[r2SCAN on r2SCAN+rVV10 geometries] unsupported 6-cation-layer Hf₀.₅Zr₀.₅O₂ (001) slab cleaved from the antipolar Pbca phase, indexed on a 10.0 × 5.2 × 5.1 Å cell, Hf and Zr in alternate planes, with 5 H2O taken up on each face per 53 Å² cell (remark: the same calculation in r2SCAN+rVV10 missed its lab check; the bare film is only metastable): ΔE per adsorbed H₂O with respect to the clean film (negative when adsorption is favored) = -1.492 eV